{"compound": "wurtzite indium antimonide", "system": "(10-10) surface, thickness t = 4.0 Å", "method": "WC", "remark": "doubtful: it includes the strain energy of another functional's geometry", "γ_surf [J m-2]": 0.34}
{"compound": "molybdenum mononitride (MoN)", "space_group": "P6_3/mmc", "system": "(10-10) surface, thickness t = 9.8 Å", "method": "DFT-PBE", "remark": "doubtful: it includes the strain energy of another functional's geometry", "γ_surf [J m-2]": 2.05}
{"compound": "Hf3Sb", "space_group": "P63/mmc", "system": "(0001) surface, 7.7 Å film", "method": "DFT (LDA)", "remark": "doubtful: it includes the strain energy of another functional's geometry", "γ_surf [J m-2]": 1.48}
{"compound": "CoCuGa3", "space_group": "P3m1", "system": "(11-20) surface, 6.2 Å film", "method": "SevenNet-0 (machine-learned potential)", "γ_surf [J m-2]": 0.84}
{"compound": "GaAl2AsSb2", "space_group": "Imm2", "system": "(100) surface, thickness t = 8.5 Å", "method": "MACE-MPA-0 (machine-learned potential)", "γ_surf [J m-2]": 0.49}
{"compound": "HfTiN", "space_group": "Pmn2_1", "system": "(110) surface, thickness t = 8.0 Å", "method": "PET-OMat-S (machine-learned potential)", "γ_surf [J m-2]": 2.11}
{"compound": "CdZnTe2", "space_group": "P3m1", "system": "(11-20) surface, 4.5 Å film", "method": "PET-MAD-S 1.6 (machine-learned potential)", "γ_surf [J m-2]": 0.23}
{"compound": "scheelite-type strontium molybdate", "space_group": "I4_1/a", "system": "(001) surface, thickness t = 12.2 Å", "method": "RPBE", "remark": "doubtful: it includes the strain energy of another functional's geometry", "γ_surf [J m-2]": 0.25}